Computed values

According to HSE06 on r²SCAN geometries, an O atom (bonded to 3 In and 1 Zn; to 2 In and 1 Zn without the defect; 2.65 Å from the defect) at interstitial H (charge -1; as H on metal; nearest metals Zn at 1.8 Å, In at 2.0 Å, In at 2.1 Å, Zn at 3.2 Å and In at 3.3 Å) in In-Ga-Zn oxide (amorphous, 10:1:1 metal atomic ratio) (remark: such values missed their lab check; a learned potential made the glass; usually not the lowest form at this charge) has a quadrupole coupling C_Q of ¹⁷O of 2.56 MHz.

At the scalar-relativistic r²SCAN level, the P–Ga pair (neutral atoms, isolated) (energetically lowest electronic state obtained) shows a highest occupied orbital energy (1.1 Å apart) of -7.56 eV, a highest occupied orbital energy (1.2 Å apart) of -7.25 eV, a highest occupied orbital energy (1.3 Å apart) of -6.95 eV, a highest occupied orbital energy (1.4 Å apart) of -6.68 eV, a highest occupied orbital energy (1.5 Å apart) of -6.43 eV and a highest occupied orbital energy (1.6 Å apart) of -6.20 eV.

According to RPBE//r²SCAN+rVV10, H/Cu(111) with 13.7 H atoms nm⁻² adsorbed on the originally clean surface (cell area 0.66 nm²) (remark: r2SCAN+rVV10 missed its lab check on level shifts) has a work function of 4.70 eV and a change in work function from the unmodified surface of 0.04 eV.

According to scalar-relativistic PBE0, the Zn–Sb pair (neutral atoms, isolated) (CM-frame energies, classical scattering off the repulsive wall of the lowest electronic state found) (remark: not checked against measurements) has a momentum-transfer cross section (at 100 eV) of 4.44 Å², a momentum-transfer cross section (at 300 eV) of 2.86 Å², a momentum-transfer cross section (at 1000 eV) of 1.58 Å² and a momentum-transfer cross section (at 3000 eV) of 0.832 Å².

According to rev-vdW-DF2, the dissociation of CH2NH* into CHNH* and H* on Si-terminated hexagonal MoSi2(10-11) has a C-H distance in the transition state (breaking bond) of 1.44 Å, a magnitude of the transition state's imaginary frequency (rigid slab) of 691 cm-1, a net Bader charge on the adsorbate in the transition state of -1.39 e and a zero-point correction to the forward barrier of -0.15 eV.

At the transition-state theory on RPBE//r²SCAN+rVV10 level, the reaction AsH3(g) → AsH2* + H* (dissociative adsorption) at the two atoms of one dimer (bare Si and bare Si) on clean Si(001)-(2×1) with a subsurface Sn atom under the reaction site (surface supercell of 2.36 nm²) (remark: r2SCAN+rVV10 missed its lab check on barriers; the adsorbed state is at another site) shows a log10 of the rate constant of crossing the barrier in s⁻¹ (from the adsorbed state, 400 °C) of 8.8, a log10 of the rate constant of crossing the barrier in s⁻¹ (from the adsorbed state, 600 °C) of 9.7, a log10 of the rate constant of crossing the barrier in s⁻¹ (from the adsorbed state, 800 °C) of 10.2 and a log10 of the rate constant of crossing the barrier in s⁻¹ (from the adsorbed state, 1000 °C) of 10.6.

At the hybrid DFT (HSE06) level, N on O's site in amorphous InGaZnO4 (cooled at 270 K/ps) (at an O site originally bonded to Zn at 1.87 Å, Zn at 1.98 Å, In at 2.08 Å, In at 2.22 Å) (remark: a learned potential made the glass; not checked against measurements, and a related check on crystals missed; one site in one model; includes a lasting rearrangement of the glass) shows a transition level above valence band (+1/-1) of 1.63 eV.

At the DFT (r2SCAN) level, RuAl (CsCl structure) Σ3 (112)[1-10] STGB containing Zn substituted for Al (solute concentration per unit boundary area: 1.15 nm⁻²) shows a shortest Zn-Ru distance of 2.57 Å, a shortest Zn-Al distance of 2.63 Å, a Bader charge of the Zn solute of 0.17 e and an expansion normal to the boundary, relative to the clean one of 0.00 Å.

At the DFT (r2SCAN) level, an O atom (bonded to 2 In and 1 Ga; to 2 In and 2 Ga without the defect; 3.57 Å from the defect) at interstitial H (charge +1; as a hydroxyl; nearest metals In at 2.5 Å, In at 2.8 Å, In at 2.9 Å, In at 3.1 Å and In at 3.1 Å) in amorphous In-Ga-Zn oxide (In:Ga:Zn = 3:1:1) (remark: not checked against measurements; a learned potential made the glass; without the cell's charged background, about 0.2 eV higher per unit of positive charge; with the core hole its sign may differ) shows an initial-state O 1s binding-energy shift (relative to its element's mean in the defect-free film) of -0.26 eV and an initial-state O 1s binding-energy shift (relative to the same atom without the defect) of -0.22 eV.

At the hybrid DFT (HSE06) level, the Mg-H pair (Mg(Al)–H(i)) in corundum (aluminum oxide) (charge +2, spin 1, about C1 symmetry, nucleus: Mg with 6 O at 1.89 to 2.18 Å, part of the defect, 3.32 Å from the atom with the most spin) (remark: the isotropic part lacks core polarization) shows a principal ²⁵Mg hyperfine value (smallest in size) of 0.10 MHz, a principal ²⁵Mg hyperfine value (middle in size) of -0.12 MHz and a principal ²⁵Mg hyperfine value (largest in size) of 0.15 MHz.

According to PBEsol ΔSCF on HSE06 geometries, an O atom (bonded to 3 Hf at 1.95 to 2.23 Å; 0.1 Å into the amorphous SiO2 from the SiO2/HfO2 interface nearest the channel's lower face) in a stack of HfO2/SiO2 gate stack on Si(001) (remark: atoms' shifts narrowly missed their lab check; one small model of the interface; a final state kept from drawing electrons into an empty level) has a core-level O 1s binding-energy shift (relative to the mean line inside the amorphous SiO2 on the channel's upper face) of -1.03 eV, an initial-state part of the O 1s shift (relative to the mean line inside the amorphous SiO2 on the channel's upper face) of 0.01 eV and a final-state (screening) part of the O 1s shift (relative to the mean line inside the amorphous SiO2 on the channel's upper face) of -1.04 eV.

According to rev-vdW-DF2, the reaction Ir(Me-amd)(CO)2* + H* → Ir(CO)2* + HMe-amd* on Al/Ir-terminated IrAl(110) (HMe-amd: N,N'-dimethylacetamidine, Me-amd: N,N'-dimethylacetamidinate) (remark: the saddle is only one stage's, and another may be higher; DFT didn't follow the whole path) has a Ir-N distance in the transition state (breaking bond) of 2.09 Å, a N-H distance in the transition state (forming bond) of 1.52 Å, a magnitude of the transition state's imaginary frequency (rigid slab) of 515 cm-1, a net Bader charge on the adsorbate in the transition state of -0.74 e and a zero-point correction to the forward barrier of -0.07 eV.